Calculated properties

4H-SiC, complex formed by a vanadium-on-Si substitution and an Al-on-Si substitution, 4H polytype, charge 0, on the Si site with 4 C at 1.89 to 1.90 Å and the Si site with 4 C at 1.88 to 1.89 Å, atom: V with 4 C at 1.88 to 1.94 Å, part of the defect; HSE06 ΔSCF on r2SCAN geometries (remark: such values missed their lab check, which had only other elements); 2p binding-energy shift of V with respect to vanadium (V) on a Si site, q = +1: -0.46 eV